DFT results

According to r2SCAN meta-GGA, triclinic Li₂PdP₄O₁₂ (P1̄, triclinic) has a CBM effective mass of 27.00 m0. According to r2SCAN meta-GGA, trigonal Ti₃Ir₂Zn (P3̄m1, trigonal) has a mean atoms-in-molecules (AIM) charge on Ti of 1.45 e, a mean atoms-in-molecules (AIM) charge on Ir of -2.07 e and a mean atoms-in-molecules (AIM) charge on Zn of -0.23 e. At the r2SCAN meta-GGA level, trigonal NaLuCu₂P₂ (P3̄m1, trigonal) shows a lightness in the CIE L*a*b* color space of 73, a CIELAB a* of -5, a b* value of 11 and a chroma C* of 12. According to r2SCAN meta-GGA, rhombohedral Na₄Sn₂Si₃O₁₂ (R3̄c, rhombohedral) has a calculated band gap of 4.11 eV. At the r2SCAN meta-GGA level, VFe6Co (P4/mmm) shows a lightness in the CIE L*a*b* color space of 81, a CIELAB a* of 1, a b* value of 0.00 and a chroma C* of 1. At the r2SCAN meta-GGA level, orthorhombic Pt₅CuZn₆ (Cmmm, orthorhombic) shows an ε2^inter(0.5 eV) of 44, an ε2^inter(0.75 eV) of 25, an ε2^inter(1 eV) of 23, an ε2^inter(1.25 eV) of 18, an ε2^inter(1.5 eV) of 14 and an ε2^inter(2 eV) of 12. At the r2SCAN meta-GGA level, orthorhombic Y₂Mg₃In₄ (Cmce, orthorhombic) shows an Y 4d PDOS per atom integrated over occupied states of 2.2, an Y 4d-band center vs. EF (occupied states) of -1.54 eV, an In 5s PDOS per atom integrated over occupied states of 1.3, an In 5s-band center vs. EF (occupied states) of -5.68 eV, an In 5p PDOS per atom integrated over occupied states of 2.8 and an In 5p-band center vs. EF (occupied states) of -2.39 eV. According to r2SCAN+rVV10, monoclinic Na₂AgPaSe₄ (P2/m, monoclinic) has a mean atoms-in-molecules (AIM) charge on Na of 0.85 e, a mean atoms-in-molecules (AIM) charge on Ag of 0.41 e, a mean atoms-in-molecules (AIM) charge on Pa of 2.17 e and a mean atoms-in-molecules (AIM) charge on Se of -1.07 e. According to r2SCAN meta-GGA, orthorhombic Ba₄Al₃Sn (Pmm2, orthorhombic) has a Ba 5p PDOS per atom integrated over occupied states of 6.0, a Ba 5p-band center vs. EF (occupied states) of -14.12 eV, an Al 3p PDOS per atom integrated over occupied states of 2.8, an Al 3p-band center vs. EF (occupied states) of -1.39 eV, a Sn 5s PDOS per atom integrated over occupied states of 1.5 and a Sn 5s-band center vs. EF (occupied states) of -6.99 eV. At the r2SCAN shifted to the HSE06 gap level, monoclinic NaCeVO₅ (C2/c, monoclinic) shows a direct absorption onset at α = 1 μm⁻¹ of 4.23 eV, a calculated optical absorption onset relative to Eg of 0.29 eV, a direct absorption onset at α = 10 μm⁻¹ of 4.60 eV, a coefficient of direct absorption for 589 nm light of 0.00 per μm and a η_max of an ideal 0.5 μm thick solar cell (direct transitions only) of 0.0 %. At the r2SCAN + spin-orbit coupling level, tetragonal SrCdPF (P4/nmm, tetragonal) shows a spin-orbit-induced spin splitting in the valence band of 0.00 meV, a spin-splitting parameter α of the valence band of 0.00 eV Å, a spin splitting of the conduction band of 0.00 meV and a conduction-band spin-splitting coefficient α of 0.00 eV Å. At the r2SCAN+rVV10 shifted to the HSE06 gap level, orthorhombic Rb₂PdMoS₄ (Fddd, orthorhombic) shows an index of refraction for a-polarized light (589 nm) of 3.56, a nb(589 nm) of 2.40 and a refractive index at 589 nm for light polarized along c of 2.80.